We ran DFT (r2SCAN) on a neutral vacancy on the manganese sublattice in Na2MnGeO4 (Pc, no. 7) (32-atom simulation cell) and found that its average outward relaxation of the first-neighbor shell around the defect is 0.335 Å and its maximum host-atom displacement is 1.372 Å.
When a gallium substitutional on nickel in trirutile-type nickel tantalate (1 out of 4) is calculated with DFT (PBEsol), the unit-cell parameter a is 4.726 Å, the unit-cell parameter c is 9.006 Å, the mean dopant–neighbour distance over the 6 closest atoms is 2.012 Å and the relative change in mean atomic volume is 0.062 %.
We ran WC on a neutral vacancy on the silicon sublattice in a sheet of AlPSiS (48-atom host supercell, chemical potentials taken from the elemental phases) (remark: doubtful: it includes the strain energy of another functional's geometry) and found that its formation energy E_f is 1.68 eV.
We ran HSE12s on a (001) film of Zr3Au2Zn4 (about 14 Å thick ({10-11} on the underlying hexagonal axes), with Mg for the outermost Zn) and found that its density of states within about 0.2 eV of the Fermi energy is 0.499 states/eV per atom.